DFT results

We ran LDA on rhombohedral CdPbSSe (R3m) and found that its calculated lowest direct band-gap energy E_dir is 0.770 eV.

When rhombohedral Pb₇Se₃Te₄ (R-3m) (-0.8% uniaxial strain along [0001]) is calculated with HSE06, the calculated lowest direct band-gap energy E_dir is 1.024 eV.

When monoclinic KSbI₄ (C2/m) is calculated with evGW0@r²SCAN, the calculated lowest direct band-gap energy E_dir is 2.973 eV.

When Cs3SF (Pm-3m) (on the lattice of Rb3SF) is calculated with GW (G0W0@r²SCAN), the calculated lowest direct band-gap energy E_dir is 4.413 eV.

We ran PBEsol on tetragonal Pb₄SnSeTe₄ (I4/mmm) and found that its calculated lowest direct band-gap energy E_dir is 0.277 eV.

We ran HSE06+D3(BJ) on C18H14N2S4 (P21/c) (+1% biaxial strain in the (100) plane, other dimensions held) and found that its calculated lowest direct band-gap energy E_dir is 3.173 eV, its total energy per atom referenced to zero strain is 0.180 meV per atom and its ⟨σ∥⟩ (tension positive) is 0.232 GPa.

When tetragonal chlorine (I4/m) is calculated with LDA, the calculated lowest direct band-gap energy E_dir is 2.501 eV.

When monoclinic C₂₀H₈S₂ (P2₁/c) (at 4 GPa) is calculated with r²SCAN+D3(BJ), the calculated lowest direct band-gap energy E_dir is 2.013 eV.

We ran HSE06 on Cd4BeS5 (I-4m2) and found that its calculated lowest direct band-gap energy E_dir is 2.475 eV.

We ran mBJ on Bi2O3 (P-421c) (-0.5% uniaxial strain along [110]) and found that its calculated lowest direct band-gap energy E_dir is 2.527 eV. Experimentally, unstrained Bi2O3 (β, tetragonal, P-421c) has a band gap of 2.58 eV.

We ran evGW@r²SCAN on tetragonal Rb₅AgO₂S (P4/mmm) and found that its calculated lowest direct band-gap energy E_dir is 3.617 eV.

We ran LDA on monoclinic Rb₃KZn₂Pb₂ (Pm) (-0.75% biaxial strain in the (001) plane) (remark: doubtful: the gap is so narrow that the bands may be crossed or inverted) and found that its calculated lowest direct band-gap energy E_dir is 0.251 eV.

We ran HSE06+D3(BJ) on triclinic C₈H₁₄O₄ (P1) (+0.5% biaxial strain in the (010) plane) and found that its calculated lowest direct band-gap energy E_dir is 6.901 eV and its harmonic average of the effective mass of holes over crystal directions is 3.001 m_e.

We ran evGW0@PBEsol on orthorhombic Hf₂SnGeO₈ (Cmmm) and found that its calculated lowest direct band-gap energy E_dir is 3.944 eV.

We ran r²SCAN+D3(BJ) on triclinic C₂₄H₁₆F₄I₂N₂ (P-1) (+1.2% uniaxial strain along [010]) and found that its calculated lowest direct band-gap energy E_dir is 3.460 eV.

We ran optB88-vdW on tetragonal lithium carbodiimide (I4/mmm) (+1% biaxial strain in the (001) plane) and found that its calculated lowest direct band-gap energy E_dir is 3.596 eV.